reaction Rh(Me-amd)* → Rh(CH3NC(CH3)NCH2)* + H* on Rh(111), Me-amd: N,N'-dimethylacetamidinate by rev-vdW-DF2 → C-H distance in the transition state (breaking bond) 1.44 Å, magnitude of the transition state's imaginary frequency (rigid slab) 789 cm-1, net Bader charge on the adsorbate in the transition state -0.24 e, zero-point correction to the forward barrier -0.17 eV